DFT results

| compound | space group | method | remark | ΔE_mix vs. P4/mmm Sr5Bi2O2 and P4/mmm Ca5Bi2O2 [meV per atom] |
|---|---|---|---|---|
| Sr3Ca2Bi2O2 (strontium calcium bismuth oxide) | P-4m2, tetragonal | r²SCAN | doubtful: the cell and its end members may not have kept one structure | 33.80 |
| Sr2Ca3Bi2O2 (strontium calcium bismuth oxide) | P-4m2, tetragonal | MS2 | doubtful: it includes the strain energy of another functional's geometry | 9.662 |